| Compound | Space group | System | Method | Remark | Result |
|---|---|---|---|---|---|
| beta-Si3N4 | - | osmium-on-silicon substitution, charge -1, spin 1/2, about Cs symmetry, nucleus: N with 2 Si at 1.66 to 1.68 Å and 1 Os at 2.01 Å, 2.01 Å from the atom with the most spin, mean of 2 alike | DD-PBE0 on HSE06 geometries | - | isotropic hyperfine parameter A_iso of ¹⁴N 1.57 MHz; axial part b of the ¹⁴N hyperfine interaction (A∥ = a_iso + 2b) 3.26 MHz; ¹⁴N NQCC -1.95 MHz; net spin within the atom's Voronoi cell 0.071 electrons |
| w-AlN | - | lithium-on-aluminum substitution complexed with a hydrogen interstitial, charge +1, spin 1, about Cs symmetry, nucleus: N with 3 Al at 1.90 to 1.94 Å and 1 Li at 2.03 Å, with the most spin, mean of 2 alike | PBEsol on HSE06 geometries | the ground state is unsure | isotropic hyperfine parameter A_iso of ¹⁴N 6.07 MHz; axial part b of the ¹⁴N hyperfine interaction (A∥ = a_iso + 2b) 12.8 MHz; ¹⁴N NQCC 3.93 MHz; net spin within the atom's Voronoi cell 0.564 electrons |
| BN | No. 216 | boron antisite on the nitrogen site, charge +1, spin 1/2, about Cs symmetry, nucleus: N with 4 B at 1.54 to 1.59 Å, 2.39 Å from the atom with the most spin | PBEsol on HSE06 geometries | the ground state is unsure | isotropic hyperfine parameter A_iso of ¹⁴N 6.67 MHz; axial part b of the ¹⁴N hyperfine interaction (A∥ = a_iso + 2b) 2.87 MHz; ¹⁴N NQCC 0.68 MHz; net spin within the atom's Voronoi cell 0.044 electrons |
| wurtzite GaN | P63mc | Fe on Ga's site next to Li on Ga's site, charge -1, spin 3, about Cs symmetry, nucleus: N with 1 Fe at 1.88 Å, 2 Ga at 1.90 Å and 1 Li at 2.00 Å, 1.88 Å from the atom with the most spin | HSE06 | a state with opposed spins is lower; not HSE06's ground state | isotropic hyperfine parameter A_iso of ¹⁴N 4.74 MHz; axial part b of the ¹⁴N hyperfine interaction (A∥ = a_iso + 2b) -0.78 MHz; ¹⁴N NQCC -1.37 MHz; asymmetry parameter η 0.65; net spin within the atom's Voronoi cell 0.269 electrons; Ns↑ − Ns↓ in the atom's PAW sphere 0.012 electrons |
| polar orthorhombic HfO2 | No. 29 | nitrogen-on-oxygen substitution complexed with a strontium-on-hafnium substitution, charge 0, spin 1/2, on the O site with 3 Hf at a mean 2.10 Å, about C1 symmetry, nucleus: N with 1 O at 1.38 Å, 2 Hf at 2.16 to 2.17 Å and 1 Sr at 2.71 Å, part of the defect and with the most spin | PBEsol on HSE06 geometries | the electron may be partly the host's own | isotropic hyperfine parameter A_iso of ¹⁴N 17.6 MHz; axial part b of the ¹⁴N hyperfine interaction (A∥ = a_iso + 2b) 34.7 MHz; ¹⁴N NQCC -6.16 MHz; net spin within the atom's Voronoi cell 0.668 electrons |